Calculated properties

Q: What does HSE06 give for LuNb11O29 (space group P1, triclinic)?
A: The net magnetic moment μ is 0.00 Bohr magnetons per atom.

Task: estimate the HSEsol result for ordered Sn0.125Ge0.75Si0.125 (space group I-42m, tetragonal).
Answer: net magnetic moment μ 0.00 Bohr magnetons per atom

Q: What does PBEsol give for Ti8C2N5 (space group Immm)?
A: The net magnetic moment μ is 0.00 Bohr magnetons per atom.

Q: What does r2SCAN give for Sc3TiTa4C8 (space group R-3m, rhombohedral)?
A: The net magnetic moment μ is 0.00 Bohr magnetons per atom.

Q: What does r2SCAN give for MgNi (space group Cmcm, orthorhombic) (remark: the magnetic order is undecided)?
A: The net magnetic moment μ is 0.00 Bohr magnetons per atom.

Q: What does r2SCAN give for Sc11Ge10 (space group I4/mmm, tetragonal)?
A: The net magnetic moment μ is 0.00 Bohr magnetons per atom.

Q: What does r2SCAN give for Cs2Ba2Ca3H8S2 (space group I4/mmm, tetragonal)?
A: The net magnetic moment μ is 0.00 Bohr magnetons per atom.

Task: estimate the r2SCAN result for WReC (space group P63mc, hexagonal).
Answer: net magnetic moment μ 0.00 Bohr magnetons per atom

Task: estimate the r2SCAN result for CuZn2AlSe4 (space group I-42m).
Answer: net magnetic moment μ 0.00 Bohr magnetons per atom

Q: What does r2SCAN give for Li3Cu4Te4 (space group P4mm, tetragonal)?
A: The net magnetic moment μ is 0.00 Bohr magnetons per atom.

Q: What does r2SCAN give for Rb2Ca8Si3As2 (space group R-3m, rhombohedral)?
A: The net magnetic moment μ is 0.00 Bohr magnetons per atom.

Q: What does r2SCAN give for Nd8V7SiO32 (space group Pmm2, orthorhombic) (remark: 4f moments left out; the magnetic order is undecided)?
A: The net magnetic moment μ is 0.02 Bohr magnetons per atom.

Task: estimate the r2SCAN result for Na4Mg4RhBi3 (space group C2/m, monoclinic).
Answer: net magnetic moment μ 0.00 Bohr magnetons per atom

Task: estimate the r2SCAN result for Pt2GaSi3 (space group R3m, rhombohedral).
Answer: net magnetic moment μ 0.00 Bohr magnetons per atom

Task: estimate the r2SCAN result for KBa7In4Nb4O24 (space group P-43m, cubic).
Answer: net magnetic moment μ 0.00 Bohr magnetons per atom

Q: What does r2SCAN give for La3Ga3Al2O12 (space group Ia-3d, cubic)?
A: The net magnetic moment μ is 0.00 Bohr magnetons per atom.

Q: What does r2SCAN give for Al5SnAs3Te (space group Cm, monoclinic)?
A: The net magnetic moment μ is 0.00 Bohr magnetons per atom.

Q: What does r2SCAN give for Ni3Al2Si (space group P-3m1)?
A: The net magnetic moment μ is 0.00 Bohr magnetons per atom.

Task: estimate the r2SCAN result for Zr8Ge8Sb3AsTe4 (space group Cmm2).
Answer: net magnetic moment μ 0.00 Bohr magnetons per atom

Q: What does r²SCAN+rVV10 give for Hf5Te2 (space group I4/mmm, tetragonal)?
A: The net magnetic moment μ is 0.00 Bohr magnetons per atom.

Task: estimate the r2SCAN result for NaCaReO5 (space group P4/nmm, tetragonal).
Answer: net magnetic moment μ 0.00 Bohr magnetons per atom

Q: What does r2SCAN give for Cs4NiPtAs4 (space group C2/m, monoclinic)?
A: The net magnetic moment μ is 0.00 Bohr magnetons per atom.

Q: What does r2SCAN give for Zn7MnV16O48 (space group C2/m, monoclinic) (remark: the magnetic order is undecided)?
A: The net magnetic moment μ is 0.07 Bohr magnetons per atom.

Q: What does r²SCAN+U give for La5W2O12 (space group C2/m, monoclinic) (remark: the magnetic order is undecided)?
A: The net magnetic moment μ is 0.05 Bohr magnetons per atom.

Task: estimate the r²SCAN+rVV10 result for Bi12HfO20 (space group I23, cubic).
Answer: net magnetic moment μ 0.00 Bohr magnetons per atom

Q: What does r2SCAN give for Nb5Te4 (space group I4/m, tetragonal)?
A: The net magnetic moment μ is 0.00 Bohr magnetons per atom.

Task: estimate the r2SCAN result for ordered Ba0.875Ca0.125O2 (space group I-42m, tetragonal).
Answer: net magnetic moment μ 0.00 Bohr magnetons per atom

Task: estimate the r2SCAN result for Zn19S18 (space group P-4m2).
Answer: net magnetic moment μ 0.00 Bohr magnetons per atom

Task: estimate the r²SCAN+U result for ZnV7O17 (space group C2/m, monoclinic) (remark: the magnetic order is undecided).
Answer: net magnetic moment μ 0.12 Bohr magnetons per atom

Task: estimate the r2SCAN result for Co3ZnGe4 (space group R-3m, rhombohedral).
Answer: net magnetic moment μ 0.00 Bohr magnetons per atom

Q: What does r2SCAN give for PbCrO4 (space group I41/amd)?
A: The net magnetic moment μ is 0.00 Bohr magnetons per atom.

Q: What does r2SCAN give for Cu5Au4Si (space group Cmmm, orthorhombic)?
A: The net magnetic moment μ is 0.00 Bohr magnetons per atom.